Computed values

W-doped t-Hf₀.₅Zr₀.₅O₂ (P42/nmc) with 12.5% of cation sites substituted and 6.25% of cation sites vacant for charge compensation, zero stress, one Zr₁₄Hf₁₂W₄O₆₄ special quasirandom structure (SQS)
functional: r2SCAN meta-GGA
remark: the same calculation in r2SCAN+rVV10 missed its lab check; the polar phase is strongly distorted; the tetragonal cell is distorted, and is tetragonal only on average
energy difference from the polar Pca2_1 phase, E − E(Pca2_1): 9.5 meV per formula unit

hydroxylated low-cristobalite SiO₂(101) with 4.9 non-geminal silanols per nm², etch step (*O)3Si(OH) + HF(g) → (*O)3SiF + H2O(g) (HF replacing OH), surface unit cell of 1.63 nm²
functional: r²SCAN+rVV10
length of the newly formed Si-F bond in the product: 1.57 Å

a-InGaZnO (In:Ga:Zn = 1:1:4), O atom (neighbours Zn at 1.91 Å (which has 4 O), Zn at 1.98 Å (4 O), Zn at 1.99 Å (4 O); 3.39 Å from the defect) at an O vacancy holding one H (charge -1; as H on metal; the missing O was bonded to 1 In and 2 Zn; nearest metals Zn at 1.9 Å, Zn at 1.9 Å, In at 2.5 Å, Zn at 3.0 Å and Ga at 3.1 Å)
functional: HSE06 ΔSCF on r²SCAN geometries
remark: not checked against measurements; a learned potential made the glass; metals trap two of the electrons, and in HSE06 such forms are almost never as stable as charge +1; includes a lasting rearrangement of the glass; without the cell's charged background, about 0.2 eV higher per unit of positive charge
EB(O 1s) − ⟨EB(O 1s, defect-free film)⟩: -0.86 eV

the reaction Al(CH3)Br2* → AlBr2* + CH3* on Al-terminated γ-TiAl(110)
functional: harmonic transition-state theory on r²SCAN+rVV10//rev-vdW-DF2
remark: the same calculation in rev-vdW-DF2 missed its lab check on barriers; the slab's lower magnetic state isn't used
log10(kf/s⁻¹) at 200 °C: 8.9
log10(kf/s⁻¹) at 300 °C: 9.5
log10(kf/s⁻¹) at 400 °C: 9.9
log10 of the reverse rate constant in s⁻¹ at 300 °C, per site at unit coverages: 11.4
log10 of the reaction probability per incident gas molecule at 300 °C: 0.0